Simulation summary

crystal, functional, remark, result
"GaSb containing 10^19.6 Zn atoms/cm³, grown at 700 °C and anion richness 0.4 (0 = anion-poor, 1 = anion-rich)", VASP (PBEsol), -, log10 of the holes per cm³ 19.72; log10 of the compensating charge per cm³ 15.25; log10 of the solubility per cm³ 20.66; supersaturation -0.584 eV
"WS₂ containing 10^20.46 Nb atoms/cm³, grown at 775 °C and anion richness 0.6 (0 = anion-poor, 1 = anion-rich)", VASP (PBEsol with hybrid band edges), -, log10 of the holes per cm³ 20.46; supersaturation 0.244 eV
"beryllium-doped GaAs with a dopant concentration of 10^17.2 cm⁻³, annealed at 450 °C after growth at 575 °C, an anion share of 0.5 and a hydrogen partial pressure of 10^−1 bar", HSE (33% exact exchange) defect energies in mass action, -, log10 of the holes per cm³ 17.17; supersaturation -0.774 eV
10^17.1 cm⁻³ Al-doped 4H-SiC from growth at 1900 °C and anion share 1, VASP (PBEsol with hybrid band edges), -, log10 of the holes per cm³ 15.31; acceptor level 0.354 eV; log10 of the compensating charge per cm³ 13.85; log10 of the solubility per cm³ 19.97; supersaturation -1.86 eV
"GaSe containing 10^17.5 Be atoms/cm³, grown at 700 °C and anion richness 1 (0 = anion-poor, 1 = anion-rich)", VASP (PBEsol with hybrid band edges), -, log10 of the holes per cm³ 13.65; log10 of the solubility per cm³ 17.03; supersaturation 0.163 eV
Ga-doped Ge (10^20.16 cm⁻³) grown at 900 °C, our DFT code (r²SCAN), -, log10 of the holes per cm³ 20.16; acceptor level 0.00847 eV
"CuI, doped with 10^17 cm⁻³ S, grown at 200 °C with anion share 0.77 and 10^0 bar of hydrogen", VASP (PBEsol with hybrid band edges), "hydrogen from H2 or its compound with the anion, whichever gives it the lower chemical potential", log10 of the holes per cm³ 18.66; log10 of the compensating charge per cm³ 16.87; log10 of the solubility per cm³ 16.58; supersaturation 0.0200 eV
"Ge:Ga,Sb grown at 850 °C with [Ga] = 10^19.8 cm⁻³ and [Sb] = 10^18.4 cm⁻³", VASP (PBEsol), -, log10 of the holes per cm³ 19.78; log10 of the compensating charge per cm³ 18.33
"ZnTe containing 10^19.86 Li atoms/cm³, grown at 1000 °C and anion richness 0.5 (0 = anion-poor, 1 = anion-rich)", our DFT code (r²SCAN), -, log10 of the holes per cm³ 19.72; log10 of the compensating charge per cm³ 18.72; log10 of the solubility per cm³ 20.59; supersaturation -0.167 eV
"aluminum-doped 4H-SiC with a doping concentration of 10^20.4 cm⁻³, annealed at 1200 °C after growth at 2200 °C, an anion share of 1 and a hydrogen pressure of 10^−1 bar", HSE06 defect energies in mass action, "hydrogen from H2 or its compound with the anion, whichever gives it the lower chemical potential", log10 of the holes per cm³ 19.55; log10 of the solubility per cm³ 20.30; supersaturation 0.0991 eV
"MoS2, doped with 10^19.9 cm⁻³ Nb, grown at 900 °C with anion share 0.4 and 10^−3.5 bar of hydrogen, annealed at 425 °C", HSE06 defect energies in mass action, "hydrogen from H2 or its compound with the anion, whichever gives it the lower chemical potential", log10 of the holes per cm³ 18.88; log10 of the solubility per cm³ 20.35; supersaturation -0.289 eV
"AlAs doped to 10^19.12 atoms/cm³ with beryllium and to 10^19.1 atoms/cm³ with tellurium (grown at 900 °C, anion share 0.34)", VASP (PBEsol), -, log10 of the holes per cm³ 17.58; log10 of the solubility per cm³ 19.72; supersaturation -0.315 eV
"carbon-doped GaP with a dopant concentration of 10^17.2 cm⁻³, annealed at 500 °C after growth at 500 °C, an anion share of 0 and a hydrogen pressure of 10^−2 bar", our DFT code (r²SCAN), -, log10 of the holes per cm³ 17.17; acceptor level 0.0392 eV; log10 of the compensating charge per cm³ 12.67; supersaturation 0.852 eV
Ga-doped Si (10^16.7 cm⁻³) grown at 1100 °C, VASP (PBEsol with hybrid band edges), -, log10 of the holes per cm³ 16.68
"SnSe containing 10^17.7 Na atoms/cm³, grown at 360 °C and anion richness 1 (0 = anion-poor, 1 = anion-rich)", HSE (33% exact exchange) defect energies in mass action, -, log10 of the holes per cm³ 18.35; log10 of the compensating charge per cm³ 12.15; log10 of the solubility per cm³ 19.07; supersaturation -0.254 eV
"GaSb containing 10^18.43 Cd atoms/cm³, grown at 500 °C and anion richness 0.9 (0 = anion-poor, 1 = anion-rich)", our DFT code (r²SCAN), -, log10 of the holes per cm³ 18.43; acceptor level 0.0120 eV; log10 of the solubility per cm³ 20.09; supersaturation -0.492 eV
"SnS containing 10^20.4 Tl atoms/cm³, grown at 300 °C and anion richness 1 (0 = anion-poor, 1 = anion-rich)", VASP (PBEsol with hybrid band edges), -, log10 of the holes per cm³ 20.40
"CuAlS₂ grown at 400 °C (anion share 1, Cu share 0.1) with Mg at a doping level of 10^19 cm⁻³", VASP (PBEsol), -, log10 of the holes per cm³ 19.35; log10 of the compensating charge per cm³ 16.3; supersaturation 0.0662 eV
"GaAs containing 10^16.7 Zn atoms/cm³, grown at 1000 °C and anion richness 0.4 (0 = anion-poor, 1 = anion-rich)", VASP (PBEsol with hybrid band edges), -, log10 of the holes per cm³ 16.74; log10 of the compensating charge per cm³ 14.83; log10 of the solubility per cm³ 20.13; supersaturation -1.56 eV
"MoS₂–MoSe₂ mixed crystal with 15% MoSe₂ and Nb impurities at a density of 10^20.52 cm⁻³ (growth conditions: 1100 °C, anion share 0.8)", VASP (PBEsol with hybrid band edges), -, log10 of the holes per cm³ 20.52; acceptor level 0.173 eV; supersaturation -0.00809 eV
"GaAs with 32% AlAs, doped with 10^17.5 cm⁻³ Zn, grown at 425 °C with anion share 0", VASP (PBEsol), -, log10 of the holes per cm³ 17.44; log10 of the solubility per cm³ 18.47; supersaturation -0.183 eV
"AlSb containing 10^19.7 Si atoms/cm³, grown at 900 °C and anion richness 0 (0 = anion-poor, 1 = anion-rich)", VASP (PBEsol), -, log10 of the holes per cm³ 19.70; log10 of the solubility per cm³ 19.93; supersaturation -0.103 eV
"BP, doped with 10^19.55 cm⁻³ Be, grown at 1100 °C with anion share 0.4", VASP (PBEsol), -, log10 of the holes per cm³ 19.55; acceptor level 0.0710 eV; supersaturation -0.0625 eV
"ZnTe, doped with 10^19.87 cm⁻³ P, grown at 1000 °C with anion share 0.3", VASP (PBEsol with hybrid band edges), -, log10 of the holes per cm³ 19.81; acceptor level 0.0447 eV; log10 of the compensating charge per cm³ 18.94; supersaturation 0.279 eV